HISS + one-dimensional multiphonon theory with HSE06 coupling run on 4H-SiC (space group P63mc), interstitial C next to interstitial O, net spin 0 μB at charge +2 and 1 μB at charge +1 (remark: from an extrapolated curve; other routes probably dominate; such values missed their lab check badly, and real capture can be far faster) finished: direct multiphonon electron capture cross-section at 300 K, charge state +2 = 3.7e-24 cm²
RPBE ΔSCF on r2SCAN+rVV10 geometries run on (2×2)-O_hcp/Ru(0001) at θ_O = 0.25, Ru atom (in C6H8Ru; bonded to 4 C, and to O and 3 Ru of the surface) of reacted (benzene)(1,3-cyclohexadiene)ruthenium (split into C6H8Ru (on O and Ru) and C6H6 (with no bond to the surface)), coverage 0.99 per nm² (remark: its lab check passed, but had no case like this; other products may be lower; less sure for a transition metal in a compound) finished: EB(Ru 3d5/2) (EF = 0, calibrated to one experimental line) = 279.65 eV, Ru 3d5/2 BE shift from the substrate signal = -0.34 eV
LAK on r2SCAN geometries run on amorphous indium gallium zinc oxide with an atomic ratio of In:Ga:Zn = 3:1:1, O atom (neighbours In at 2.08 Å (which has 4 O), In at 2.26 Å (4 O), In at 2.26 Å (6 O); 2.29 Å from the defect) at an O vacancy (charge 0; the missing O was bonded to 4 In; nearest metals In at 1.8 Å, In at 1.9 Å, In at 2.3 Å, In at 2.8 Å and Zn at 3.8 Å) (remark: such values missed their lab check; a learned potential made the glass; the structure isn't a minimum in HSE06; includes a lasting rearrangement of the glass) finished: C_Q(¹⁷O) = 5.98 MHz, ηQ = 0.37
r2SCAN ΔSCF on r2SCAN+rVV10 geometries run on bare Pnma-NiSi(010) (shortest cell edge along b), C atom (bonded to 3 H and N; one of 8 alike) of intact adsorbed Sn(NMe2)4, coverage 0.44 per nm² (remark: not checked against measurements; the thin slab distorts; the surface is metastable, as it has a lower form; at best metastable, as a reacted form is lower) finished: C 1s initial-state CLS (vs. C bonded to 3 H and N in gas-phase TDMASn, adsorbate-free surface work function added) = 0.40 eV
collision-limit rate theory on CCSD(T)//ωB97X-D3(BJ) run on gas-phase ligand-exchange reaction HfHI3 + AlH3 → HfH2I2 + AlH2I (remark: not checked against measurements; no saddle was found, and the real rate may be far lower; the pair may be trapped as a complex) finished: log10 of an upper limit on the rate constant (cm³ molecule⁻¹ s⁻¹) at 100 °C in the high-pressure limit = -15.7, log10 of an upper limit on the rate constant (cm³ molecule⁻¹ s⁻¹) at 200 °C in the high-pressure limit = -14.0, log10 of an upper limit on the rate constant (cm³ molecule⁻¹ s⁻¹) at 300 °C in the high-pressure limit = -12.8, log10 of an upper limit on the rate constant (cm³ molecule⁻¹ s⁻¹) at 400 °C in the high-pressure limit = -12.0
GGA-PBEsol run on β-Si3N4(0001) with NH2 and NH coverages of 6.0 and 6.0 nm⁻², band of the Hf-N stretch of NH bonded to Hf and N (mixed with the rock of NH2 bonded to Hf and Si; one mode per cell) at the reacting site after the step N-HfCl3* + N2H4 → N-HfCl2(NHNH2)* + HCl (earlier: HfCl4 binds at N-H and loses Cl as HCl), 1.5 nm² cell (remark: the product may have lower forms) finished: mean length of the bonds involved in the stretch = 2.143 Å
LAK ΔSCF on r2SCAN geometries run on amorphous In-Ga oxide (In:Ga = 1:1), O atom (neighbours Ga at 1.96 Å (which has 5 O), In at 2.17 Å (5 O), In at 2.19 Å (5 O), In at 2.37 Å (6 O); 2.93 Å from the defect) at interstitial H (charge -1; as H on metal; nearest metals In at 1.7 Å, Ga at 2.7 Å, In at 2.8 Å, Ga at 2.8 Å and Ga at 3.4 Å) (remark: not checked against measurements; a learned potential made the glass; usually not the lowest form at this charge; without the cell's charged background, about 0.2 eV higher per unit of positive charge) finished: XPS chemical shift ΔEb of the O 1s level relative to its mean in the defect-free film = -0.14 eV
harmonic transition-state theory on RPBE//rev-vdW-DF2 run on transfer of the cyclic CCHCHCHCH ligand from adsorbed Ir(cyclo[CCHCHCHCH])(CH2CHCHCH2) to the Ir(211) surface, giving Ir(CH2CHCHCH2)* and cyclo[CCHCHCHCH]* (remark: an adsorbate's ring lies on the surface, and has nearly left its metal) finished: log10 of the forward rate coefficient in s⁻¹ at 200 °C = 0.7, log10 of the forward rate coefficient in s⁻¹ at 300 °C = 3.0, log10 of the forward rate coefficient in s⁻¹ at 400 °C = 4.6
transition-state theory on r2SCAN+rVV10 with PBEsol's prefactor run on one adsorbed Na atom on an Rh(110) substrate (remark: this method missed its lab check on barriers; the slab's magnetism may be an artefact; only a scale, as the barrier is under 3 kT) finished: surface-diffusion hop rate per path, lowest-barrier direction, 100 °C = 1.2e+11 s⁻¹, surface-diffusion hop rate per path, lowest-barrier direction, 250 °C = 2.5e+11 s⁻¹, surface-diffusion hop rate per path, lowest-barrier direction, 400 °C = 3.9e+11 s⁻¹
LAK on r2SCAN geometries run on P-4m2 InAlP2 doped with 1.4×10²¹ cm⁻³ Cd (12.5% of the Al sites), ordered alloy, periodic array of neutral dopants, at the undoped r2SCAN lattice, no spin-orbit coupling (remark: not checked against measurements) finished: free holes per dopant = 1
r2SCAN+rVV10 run on hydroxylated alpha-Al2O3 (0001) carrying 15.3 × 10¹⁴ bridging OH/cm², band of the rock of CH2 bonded to two C (the higher in wavenumber of 2 such; one mode per cell) at the reacting site after the step Ru(chd)(CO)3 → Ru(chd)(CO)2* + CO (chd = 1,3-cyclohexadiene), 1.4 nm² cell (remark: not checked against measurements; the product may have lower forms) finished: integrated IR absorption intensity per cell, polarised along the surface normal = 0.6 km/mol
binary-encounter-Bethe (BEB) theory on G0W0 levels//ωB97X-D3(BJ) run on gaseous Ga(CH2Ph)Cl2, name: (benzyl)dichlorogallium (remark: not checked against measurements) finished: total electron-impact ionization cross section at 70 eV = 25.8 Å², total electron-impact ionization cross section at 100 eV = 25.0 Å², total electron-impact ionization cross section at 200 eV = 19.9 Å², total electron-impact ionization cross section at 500 eV = 11.8 Å², total electron-impact ionization cross section at 1000 eV = 7.23 Å²